DFT results

Formula	Space group	Case	Method	Result
SrMg5Ge3	P6_3/m	-	r2SCAN	volume 22.2 Å³ per atom
Zr2W3B3	P4/mbm	-	r2SCAN	net magnetic moment 0.00 μB per atom
iridium(III) oxide	Pmn2_1	-	r2SCAN	density 12.89 g/cm³; energy above competing phases 81 meV/atom; cohesive energy 5.33 eV/atom; states at Fermi level 0.56 per eV per atom
MnPdGa	P63/mmc	(10-12) surface	r2SCAN	surface energy 1.31 J/m²